Q: What does PBEsol give for the In_Bi defect in Bi2O2Te (bismuth oxytelluride) (I4/mmm, no. 139) (25% In)?
A: The density of states within about 0.4 eV of the Fermi level is 0.154 states/eV per atom.

Task: estimate the r²SCAN result for the Ge_Si defect in Hf2CSi (P63/mmc, no. 194) (1 in 8).
Answer: density of states within about 0.4 eV of the Fermi level 0.341 states/eV per atom

Q: What does SOGGA give for the O_i^{×} defect in Ir4Rh (R-3m, no. 166) (35-atom cell)?
A: The density of states within about 0.4 eV of the Fermi level is 1.001 states/eV per atom.

Task: estimate the PBEsol result for the Mo_Nb^{×} defect in TaNb2Mo5 (I4/mmm, no. 139) (32-atom cell).
Answer: density of states within about 0.4 eV of the Fermi level 0.549 states/eV per atom

Task: estimate the PBEsol result for the V_Ta^{×} defect (site 2 of 2) in Ta3Mo (Immm, no. 71) (36-atom cell).
Answer: density of states within about 0.4 eV of the Fermi level 0.962 states/eV per atom

Task: estimate the vdW-DF2 result for the V_Ti^{×} defect (next to 1 Al, 1 Nb, 8 Ru and 4 Ti) in Ti3Nb2Ru6Al (Pmm2, no. 25) (24-atom cell) (remark: doubtful: the average over energy may be far from the value at the Fermi level itself, and can even change the other way).
Answer: density of states within about 0.4 eV of the Fermi level 0.389 states/eV per atom

Q: What does HISS give for a neutral Ti vacancy in TiIn3 (I4/mmm) (36-atom cell)?
A: The density of states within about 0.4 eV of the Fermi level is 0.379 states/eV per atom.

Q: What does r2SCAN+rVV10 give for the V_Se^{×} defect (site 1 of 5) in NbW3Se5Te3 (P3m1, no. 156) (36-atom cell)?
A: The density of states within about 0.4 eV of the Fermi level is 0.269 states/eV per atom.

Task: estimate the r2SCAN+SOC result for ScRuCo2C (P4/mmm).
Answer: density of states within about 0.4 eV of the Fermi level 0.414 states/eV per atom, largest spin moment on one atom 1.013 μB and largest orbital moment on one atom, in size 0.013 μB

Task: estimate the HSE06 result for In substituting for Al in A15 Mo3Al (Pm-3n) (25% In).
Answer: density of states within about 0.4 eV of the Fermi level 0.373 states/eV per atom

Q: What does PBEsol give for the Cu_Ge^{×} defect in BaYCu2Ge2 (P-3m1, no. 164) (24-atom cell)?
A: The density of states within about 0.4 eV of the Fermi level is 0.442 states/eV per atom.

Q: What does HSE06 give for Pt substituting for Ag in Ba4Rh2Ag (I-42d) (1 in 4)?
A: The density of states within about 0.4 eV of the Fermi level is 0.376 states/eV per atom.

Q: What does PBEsol give for the Cr_B^{×} defect (site 2 of 3) in CrB2 (chromium diboride) (P63/mmc, no. 194) (48-atom cell)?
A: The density of states within about 0.4 eV of the Fermi level is 0.384 states/eV per atom.

Q: What does LDA give for the Be_Al defect (site 1 of 2) in D022 niobium trialuminide (I4/mmm, no. 139) (16.7% Be)?
A: The density of states within about 0.4 eV of the Fermi level is 0.321 states/eV per atom.

Q: What does BEEF-vdW give for the Cr_Mo defect (next to 6 Mo, 4 Nb and 4 Ti) in Ti2NbMo3 (C2, no. 5) (1 in 12)?
A: The density of states within about 0.4 eV of the Fermi level is 0.980 states/eV per atom.

Task: estimate the OFR2 result for the V_Co^{×} defect (site 2 of 3) in RuCo7Si8 (R3, no. 146) (32-atom cell).
Answer: density of states within about 0.4 eV of the Fermi level 0.469 states/eV per atom

Task: estimate the HISS result for Mo (molybdenum) (Im-3m, no. 229).
Answer: density of states within about 0.4 eV of the Fermi level 0.432 states/eV per atom

Q: What does LDA give for YRuGa5 (P4/mmm, no. 123)?
A: The density of states within about 0.4 eV of the Fermi level is 0.325 states/eV per atom.

Task: estimate the TM result for the Sr_Ti defect in δ′-dititanium nitride (1 in 20).
Answer: density of states within about 0.4 eV of the Fermi level 0.559 states/eV per atom

Task: estimate the PBEsol result for the Sb_Au defect in A15 V3Au (12.5% Sb).
Answer: density of states within about 0.4 eV of the Fermi level 1.318 states/eV per atom

Q: What does AM05 give for the Nb_Au^{×} defect in Nb2VAu2 (I4/mmm, no. 139) (25-atom cell)?
A: The density of states within about 0.4 eV of the Fermi level is 0.836 states/eV per atom.

Q: What does optB88-vdW give for Ni3Bi2Se2 (I213, no. 199)?
A: The density of states within about 0.4 eV of the Fermi level is 0.351 states/eV per atom.

Q: What does PBEsol give for Co2ZnSi (Fm-3m, no. 225)?
A: The density of states within about 0.4 eV of the Fermi level is 0.600 states/eV per atom.

Task: estimate the HSE03 result for the Zn_Cu defect in CuHf2Bi3 (P-4m2, no. 115) (1 in 4).
Answer: density of states within about 0.4 eV of the Fermi level 0.458 states/eV per atom